First-principles data

Task: estimate the PBEsol result for TaNbW2Si4C8 (Cm).
Answer: heat of formation 0.12 eV/atom

Q: What does r²SCAN give for Na3Sr3Sb2Bi (P-62m)?
A: The lowest zone-center optical phonon frequency (negative if imaginary) is 66.32 cm⁻¹.

Q: What does HSE06 give for AgZn5 (P-62m) (remark: without LO-TO splitting)?
A: The top zone-centre optical mode is 209 cm⁻¹.

Q: What does HSE06 give for Lu2FeIn (P4/mmm) (constrained to the Sc2FeIn lattice)?
A: The calculated E_gap is 0.00 eV.